Calculated properties

[PBE] rhombohedral dimolybdenum nitride (Mo2N) (R-3m, #166), (10-11) face, 12.2 Å thin film: DOS near EF (about ±0.2 eV) = 0.612 states/eV per atom
[PBEsol] trigonal MoSi3C4 (P3m1, #156), (11-20) face, 7.7 Å thin film: DOS near EF (about ±0.2 eV) = 0.306 states/eV per atom
[PBE+D3] cubic LiAuCuIn (F-43m, #216): DOS near EF (about ±0.2 eV) = 0.258 states/eV per atom, ⟨vF⟩ = 12.39 10⁵ m/s
[PBEsol] tetragonal LiTiO2 (P4/mmm, #123), (110) face, 4.2 Å thin film: DOS near EF (about ±0.2 eV) = 0.340 states/eV per atom